Simulation summary

Calculations on amorphous Hf10Te90 oxide with r²SCAN+rVV10 (remark: a learned potential made the glass; this method failed its lab check; its conductivities tend to be low) yield an Allen–Feldman κ at 600 K of 0.562 W m⁻¹ K⁻¹.
Calculations on amorphous zirconium-titanium-boron alloy (59 at.% Zr, 16 at.% Ti and 25 at.% B) with r2SCAN (remark: a learned potential made the glass; not converged) yield a Seebeck coefficient α (T = 300 K) of 1.6 μV/K.